First-principles data

Formula & Symmetry & Case & Method & Static dielectric constant \\
\hline
AgZnPO4 & I-4 & +0.8% biaxial strain in the (001) plane & PBEsol+U & 7.1 \\
CdSiN$_{2}$ & I-42d & +2.4% equibiaxial strain in (001) & GGA-PBEsol & 12.2 \\